DFT results

Compound & Symmetry & System & Method & Remark & Result & expt. \\
\hline
rhombohedral CuSbS3 & R-3 & - & r2SCAN+rVV10 & - & formation energy E_f of the most favorable swap defect between two different elements 1.72 eV & - \\
cubic Ba2TiPoO6 & Fm-3m & - & r²SCAN & - & E_f -2.67 eV per atom & - \\
tetragonal SrPd5Si & P4/mmm & - & r²SCAN & - & volume per atom 17.1 Å^3/atom & - \\
Ba3Au2Se2 & P-3m1 & - & r²SCAN & - & density ρ 6.59 g/cc; energy above the lowest-energy combination of other phases 138 meV atom⁻¹; cohesive energy Ec 4.14 eV per atom & - \\
cubic Sc3TiRh4SbTe3 & P-43m & - & evGW0 from r2SCAN & - & Eg^dir (evGW₀) 1.26 eV & - \\
monoclinic CuCd2GaS4 & P2 & - & HSE06 & - & calculated band-gap energy 1.32 eV & - \\
orthorhombic Na3Ca2TaO6(1 0 3) & Fddd & - & r²SCAN & - & specific surface energy 0.80 J m-2 & - \\
hexagonal CaPd6Bi & P-6m2 & - & r²SCAN & - & volume per atom 17.2 Å^3/atom & - \\
cubic ordered K0.5Na0.5In0.5Al0.5F3 & F-43m & - & r2SCAN+rVV10 & - & E_f -3.20 eV per atom & - \\
orthorhombic K2ZnO2 & Ibam & - & r2SCAN+rVV10 & - & shear modulus 15 GPa; E-modulus 42 GPa & - \\
orthorhombic Nb2MnFe2Si & Cmcm & - & r²SCAN & - & shear modulus 120 GPa; E-modulus 299 GPa & - \\
orthorhombic CrCo6Be5 & Cmmm & - & r²SCAN & - & volume per atom 8.9 Å^3/atom & - \\
rhombohedral ScInSe2 & R3m & - & r2SCAN+rVV10 & - & volume per atom 25.1 Å^3/atom & - \\
alpha-NiMoO4 & C2/m & - & r2SCAN+rVV10 & - & calculated band-gap energy 2.45 eV & optical gap 2.81 eV (powder, UV-Vis diffuse reflectance) \\
hexagonal ZrSn2(22-43) & P6_222 & - & r²SCAN & - & specific surface energy 1.19 J m-2 & - \\
trigonal niobium diboride(0001) & P-3m1 & - & PBEsol & - & specific surface energy 0.81 J m-2 & - \\
orthorhombic VTe3(0 4 1) & Cmcm & - & r2SCAN+rVV10 & - & specific surface energy 0.29 J m-2 & - \\
rhombohedral NiIn6Hf(BO3)8 & R-3 & - & r²SCAN & - & density ρ 5.63 g/cc; energy above the lowest-energy combination of other phases 16 meV atom⁻¹; cohesive energy Ec 5.94 eV per atom & - \\
cubic NiAu7 & Fm-3m & - & revTPSS & - & density ρ 18.39 g/cc; total density of states (TDOS) at EF 0.38 per eV per atom & - \\
cubic TlPb3Te4 & Pm-3m & - & r²SCAN & - & volume per atom 34.4 Å^3/atom & - \\
orthorhombic Si15O8N14 & Cmc2_1 & - & HSE06 & - & calculated band-gap energy 1.41 eV & - \\
trigonal NaLa2Th2B & P-3m1 & - & r²SCAN & - & bulk modulus K 24 GPa & - \\
NaAlC & P4/nmm & - & HSE06 & - & calculated Eg (direct) 3.01 eV & - \\
cubic Hf6Pd16Ga7 & Fm-3m & - & r²SCAN & - & density ρ 11.69 g/cc; energy above the lowest-energy combination of other phases 34 meV atom⁻¹; cohesive energy Ec 5.01 eV per atom; total density of states (TDOS) at EF 0.52 per eV per atom & - \\
tetragonal KRh2Sb2(0 0 1) & I4/mmm & - & r2SCAN+rVV10 & - & vacuum work function 1.44 eV & - \\
rhombohedral Ag3Cr4S8 & R3m & - & r²SCAN & the magnetic order is undecided & max. atomic moment 2.70 μ_B; net magnetization 0.45 T; unsigned degree of spin polarisation at EF 99 %; FM stabilisation energy against the most favourable competing order 1 meV per magnetic atom & - \\
KBa3(CN2)(N3)F4 & Cmme & (203) surface & band alignment in G0W0 (on r2SCAN's bands) & - & ionization energy (G0W0) 5.44 eV; depth of the G0W0 quasiparticle conduction band edge below the vacuum level -0.66 eV & - \\
Sr2CoSb2 & I-42d & (100) surface & r2SCAN+rVV10 & - & ionisation energy 3.75 eV & - \\
cubic Cu12Sb4Se13 & I-43m & element: Cu, temperature: 600, vacancies: 0 & PET-OMat corrected by r2SCAN, by classical dynamics & - & logarithm of the copper tracer diffusion coefficient D* (or its upper limit) in the pristine crystal at 600 K -7.12 log₁₀ of cm²/s; Arrhenius activation energy of copper diffusivity in the pristine bulk crystal from MD simulations using a DFT-corrected machine-learning potential 0.60 eV & - \\
tetragonal Sr2YCu3O6 & P4/mmm & oxygen self-interstitial & r²SCAN & - & Eb of one added O atom 1.21 eV; ΔV on adding one O atom -0.6 Å³; change in total cell magnetisation on addition of one oxygen atom 0.00 μ_B; abs(ΔV) for one added O atom 0.6 Å³ & - \\
orthorhombic phosphorus pentoxide & Fdd2 & - & the RPA on formation and cohesion (on r2SCAN's orbitals) & - & energy of formation from the elements within the RPA -2.08 eV per atom; RPA atomization energy per atom 4.79 eV per atom & formation enthalpy -2.292 eV/atom (orthorhombic, 298 K); P4O10 (phase not stated): cohesive energy 1612.8 kcal/mol, or 4.9956 eV per atom (298 K, crystalline, thermochemical) \\
orthorhombic nitronium hexafluoroantimonate & Cmmm & nitrogen-site silicon & the study of a defect (r2SCAN+rVV10, against HSE06's band edges) & - & ΔHf of the defect at EF = E_VBM + Eg/2 in its most favorable growth limit 6.97 eV & - \\